compound; space group; case; theory; remark; result
Ba2UCuO6; I4/m; -; hybrid DFT (HSE06); -; maximum site-projected spin moment 0.724 μB
MnPb₄Se₂Te₃; I4mm; +1.2% isotropic strain within the (001) plane; hybrid DFT (HSE06); not the ground state; "maximum site-projected spin moment 4.665 μB; strain energy 3.134 meV per atom; mean biaxial stress (tension positive) 1.298 GPa"
Co₂SrBa₃O₉; P3̄m1; cell parameters taken from Ba₃SrIr₂O₉; DFT (PBEsol); -; maximum site-projected spin moment 1.262 μB
U3O8; P-62m; -; PBEsol+U+SOC; -; "maximum site-projected spin moment 0.438 μB; largest magnitude of the atomic orbital moment μL 1.039 μB"
Al₂CoIr₂ReTi₂; P4̄m2; -; DFT (PBEsol); doubtful; maximum site-projected spin moment 0.204 μB
Hg₃MnSe₄; P4̄3m; +0.5% isotropic strain within the (111) plane; HSEsol; -; maximum site-projected spin moment 4.434 μB
MoCu₂Cl₆; R3̄; -; hybrid DFT (HSE06); -; maximum site-projected spin moment 1.783 μB
H₄Pb₂CuO₄Br₂; P4mm; cell parameters taken from H₄Pb₂CuO₄Cl₂; hybrid DFT (HSE06); -; maximum site-projected spin moment 0.735 μB